First-principles data

MoBr4* on Si-terminated Mo3Si(110) precovered with 8.9 Si*/nm², 1.35 nm² cell | RPBE//rev-vdW-DF2 (remark: the same calculation in rev-vdW-DF2 missed its lab check on clean surfaces; an adsorbed state may be short-lived) | adsorption energy (negative if bound): -0.79 eV
O3 adsorbate on Ru(10-15) with a preadsorbed chd density of 1.2 nm⁻², 1.69 nm² cell, chd: 1,3-cyclohexadiene | RPBE//rev-vdW-DF2 (remark: the same calculation in rev-vdW-DF2 missed its lab check on clean surfaces; includes a transfer of charge that depends on the cell, and is probably overstated; an adsorbed state may be short-lived; only a state on top of the layer, and a chemisorbed one may have been missed; it may split as it lands) | adsorption energy (negative if bound): -0.36 eV
CO on unterminated 4H-SiC(11-20), coverage 0.93 per nm², intact | rev-vdW-DF2//r2SCAN+rVV10 (remark: the same calculation in r2SCAN+rVV10 missed its lab check) | adsorption energy (negative if bound): -1.22 eV
Ni(acac)2 adsorbed on Al/Ni-terminated NiAl(110) precovered with 1.8 CH3CH(CH2)CH3 per nm², 1.64 nm² cell, acac: acetylacetonate | r2SCAN+rVV10//rev-vdW-DF2 (remark: the same calculation in rev-vdW-DF2 missed its lab check on clean surfaces) | adsorption energy (negative if bound): -2.44 eV | change in adsorption energy from the clean surface (positive if weaker): -0.09 eV
CH4 adsorbed on Al-terminated γ-TiAl(110) precovered with 4.4 Al(CH3) per nm², 1.37 nm² cell | r2SCAN+rVV10//rev-vdW-DF2 (remark: the same calculation in rev-vdW-DF2 missed its lab check on clean surfaces; the slab's lower magnetic state isn't used) | adsorption energy (negative if bound): -0.15 eV | change in adsorption energy from the clean surface (positive if weaker): -0.03 eV
aniline adsorbed on β-Si3N4(0001) with 6.0 Si-H and 6.0 NH per nm², coverage 0.67 per nm², intact | ωB97M-V//r2SCAN+rVV10 (remark: not checked against measurements) | adsorption energy (negative if bound): -0.71 eV
HCOOH adsorbed on the Rh (100) facet | RPBE//rev-vdW-DF2 (remark: the same calculation in rev-vdW-DF2 missed its lab check) | adsorption energy (negative if bound): -0.17 eV | formation energy (against H2O(g), CH4(g) and H2(g)): 1.97 eV
pyridine adsorbed on bare Nb(110), coverage 0.81 per nm², intact | r2SCAN+rVV10 (remark: this method missed its lab check) | adsorption energy (negative if bound): -3.58 eV
pyridine adsorbed on Si(100)-(2×1), with one Br on each dimer atom, coverage 0.85 per nm², intact | r2SCAN+rVV10 (remark: not checked against measurements) | adsorption energy (negative if bound): -0.35 eV
SiHCl3 adsorbed on Si-terminated CoSi2(111) precovered with 5.4 Co per nm², 1.12 nm² cell | optB88-vdW//rev-vdW-DF2 (remark: the same calculation in rev-vdW-DF2 missed its lab check on clean surfaces; it may split as it lands) | adsorption energy (negative if bound): -1.02 eV
MeOH adsorbed on Ge(110), with one H on each top Ge atom, coverage 0.74 per nm², intact | ωB97M-V//r2SCAN+rVV10 (remark: not checked against measurements) | adsorption energy (negative if bound): -0.24 eV
N2 on CH2CHCH2-precovered Mo(110) (2.7 CH2CHCH2/nm²), 1.12 nm² cell | r2SCAN+rVV10//rev-vdW-DF2 (remark: the same calculation in rev-vdW-DF2 missed its lab check on clean surfaces) | adsorption energy (negative if bound): -1.90 eV | change in adsorption energy from the clean surface (positive if weaker): -0.10 eV
Si2H6 adsorbed on the bare (100) facet of Cu, coverage 0.99 per nm², intact | vdW-DF2 (remark: the same calculation in r2SCAN+rVV10 missed its lab check; at best metastable, as a reacted form is lower in r2SCAN+rVV10) | adsorption energy (negative if bound): -0.30 eV
CH4 adsorbed on hydroxylated monoclinic ZrO2(-111), with 2.3 terminal OH, 2.3 bridging OH and 2.3 H2O per nm², coverage 0.75 per nm², intact | HSE06-D3//r2SCAN+rVV10 (remark: not checked against measurements) | adsorption energy (negative if bound): -0.26 eV
atomic Br coadsorbed with a pre-existing Ta adlayer (17.9 atoms nm⁻²) on Al-terminated Al3Ta(110), 1.4 nm² cell | RPBE//rev-vdW-DF2 (remark: the same calculation in rev-vdW-DF2 missed its lab check on clean surfaces) | adsorption energy (negative if bound): -4.21 eV | change in adsorption energy from the clean surface (positive if weaker): -1.17 eV
CF2O adsorbed on the Ir (100) facet | RPBE//rev-vdW-DF2 (remark: the same calculation in rev-vdW-DF2 missed its lab check) | adsorption energy (negative if bound): 0.13 eV | formation energy (against H2O(g), CH4(g), HF(g) and H2(g)): 3.12 eV
Mo((CH3)3CN)2(N(CH3)2)2 adsorbed on Si-terminated tetragonal MoSi2(112) precovered with 4.8 H per nm², 1.65 nm² cell | r2SCAN+rVV10//rev-vdW-DF2 (remark: the same calculation in rev-vdW-DF2 missed its lab check on clean surfaces) | adsorption energy (negative if bound): -3.25 eV | change in adsorption energy from the clean surface (positive if weaker): 0.21 eV
HNMe2 adsorbed on AlN(10-10), with one OH on each top Al and one H on each top N, coverage 1.08 per nm², intact | rev-vdW-DF2//r2SCAN+rVV10 (remark: not checked against measurements; the surface is metastable, as it has a lower form) | adsorption energy (negative if bound): -0.63 eV
Ti(N(CH3)2)2Cl2 adsorbed on Si-terminated C54-TiSi2(111) precovered with 17.6 Ti per nm², 1.36 nm² cell | optB88-vdW//rev-vdW-DF2 (remark: the same calculation in rev-vdW-DF2 missed its lab check on clean surfaces; the program warned about an electronic state; an adsorbed state may be short-lived; it may split as it lands) | adsorption energy (negative if bound): -4.69 eV | change in adsorption energy from the clean surface (positive if weaker): -2.87 eV
Ni(PF3)4(ads) on (Ni,Si)-terminated NiSi(111) with CH3(ads) already present at 3.9 nm⁻², 1.54 nm² cell | optB88-vdW//rev-vdW-DF2 (remark: the same calculation in rev-vdW-DF2 missed its lab check on clean surfaces) | adsorption energy (negative if bound): -0.73 eV | change in adsorption energy from the clean surface (positive if weaker): 0.01 eV
Cu(hfac)(cod) adsorbed on Al/Cu-terminated θ-CuAl2(101), cod: 1,5-cyclooctadiene, hfac: hexafluoroacetylacetonate | RPBE//rev-vdW-DF2 (remark: the same calculation in rev-vdW-DF2 missed its lab check) | adsorption energy (negative if bound): -0.25 eV | formation energy (against Cu(s), CH4(g), H2O(g), HF(g) and H2(g)): 20.64 eV
Ru(EtCp)2 adsorbed on aminated monoclinic HfO2(001), with 3.8 bridging NH2 and 3.8 bridging OH per nm², coverage 0.95 per nm², intact | HSE06-D3//r2SCAN+rVV10 (remark: not checked against measurements; the surface is metastable, as it has a lower form) | adsorption energy (negative if bound): -1.15 eV
SiH3CH3 on Ru/Si-terminated RuSi(110) (CsCl type) with 7.2 Cl/nm² precoverage, 0.97 nm² cell | optB88-vdW//rev-vdW-DF2 (remark: the same calculation in rev-vdW-DF2 missed its lab check on clean surfaces; the layer rearranges into a higher form than its reference, and a lower one may exist) | adsorption energy (negative if bound): -0.89 eV
Si2Cl6 on the Co/Si-terminated CoSi(100) surface at an initial Si adatom coverage of 13.7 nm⁻², 1.17 nm² cell | r2SCAN+rVV10//rev-vdW-DF2 (remark: the same calculation in rev-vdW-DF2 missed its lab check on clean surfaces; the slab's lower magnetic state isn't used) | adsorption energy (negative if bound): -0.62 eV